When Y2SnF8 (C2/m) is calculated with r2SCAN (remark: elastically unstable), the elastic tensor component C46 is -7.8 GPa. We ran r²SCAN+rVV10 on AgPdTe4 (P2/m) and found that its DOS at E_F is 0.47 per eV per atom. We ran r²SCAN+rVV10 on Ca2P (I4/mmm) and found that its electron occupation of the 3p subshell per phosphorus atom is 5.0 and its P 3p-band center vs. E_F (occupied states) is -2.79 eV. We ran r2SCAN on MnCoIr2 (I-4m2) and found that its Mn-3d N(E_F) per eV per Mn atom is 0.51, its Co-3d N(E_F) per eV per Co atom is 1.30 and its Ir-5d N(E_F) per eV per Ir atom is 0.90. We ran r2SCAN on Ti6Co2Ni (Fmmm) and found that its Co atomic magnetic moment μ(Co) is 1.27 μB and its Ni atomic magnetic moment μ(Ni) is 0.37 μB. We ran r2SCAN on RaN2 (C2/c) and found that its N-site μ_spin magnitude (incl. SOC) is 0.20 μB. When C4H14N2O11S2U (C2/c) is calculated with r²SCAN+rVV10, the electron occupation of the 5f subshell per uranium atom is 2.6, the normalized first moment of the occupied U 5f projected density of states about the VBM is -1.72 eV, the electron occupation of the 2p subshell per carbon atom is 2.9, the normalized first moment of the occupied C 2p projected density of states about the VBM is -4.67 eV, the electron occupation of the 2p subshell per oxygen atom is 4.8 and the normalized first moment of the occupied O 2p projected density of states about the VBM is -2.64 eV. When MnCo (Imma) is calculated with r2SCAN, the smallest cobalt–cobalt separation d_min is 2.38 Å and the minimum Mn–Co interatomic distance is 2.51 Å. When A-site-ordered perovskite SrCu3Fe4O12 is calculated with r²SCAN+U, the magnitude of the Cu quadrupole coupling constant is 74.3 MHz, the highest-frequency Cu NQR line is 37.3 MHz, the principal EFG component V_zz at the Fe site is -1.91 ×10²¹ V/m², the (V_xx − V_yy)/V_zz at the Fe site is 0.41, the principal EFG component V_zz at the O site is -10.8 ×10²¹ V/m² and the (V_xx − V_yy)/V_zz at the O site is 0.40. We ran r²SCAN shifted to the HSE06 gap on Ca5TiN4F2 (Amm2) and found that its refractive index n along [100] at λ = 589 nm is 2.25, its refractive index n along [010] at λ = 589 nm is 2.24 and its refractive index for 589 nm light polarised parallel to the c-axis is 2.23. When Sr6La3Cu3Ti3O20 (Cm) is calculated with r2SCAN, the magnetic transition temperature (MFA) is 629 K, the paramagnetic Curie temperature θ_p is -449 K, the magnon energy bandwidth is 432 meV and the spin-wave velocity along the fastest direction is 170 km/s. We ran r2SCAN on LaPtSi (I41md) and found that its volume-normalized absorption cross section of a small nanosphere in water (400–700 nm) is 19 μm²/μm³ and its volume-normalized absorption cross section of a small nanosphere in water (700–1350 nm) is 6.6 μm²/μm³. We ran r2SCAN on Na2C3O2 (C2/c) and found that its magnitude of the O quadrupole coupling constant is 8.11 MHz and its highest-frequency O NQR line is 2.30 MHz. When ZrTi2NiIr2Al3 (Amm2) is calculated with r2SCAN, the E_f is -0.84 eV/atom. When ZrPd12In3 (P4/mmm) is calculated with r2SCAN, the real part of the dielectric constant at a wavelength of 633 nm is -4.0 and the imaginary dielectric function ε_2(633 nm) is 38. We ran r2SCAN on La4AuGa3 (Pmm2) and found that its electron occupation of the 4s subshell per gallium atom is 1.1, its Ga 4s-band center vs. E_F (occupied states) is -5.89 eV, its electron occupation of the 4p subshell per gallium atom is 2.2 and its Ga 4p-band center vs. E_F (occupied states) is -1.47 eV.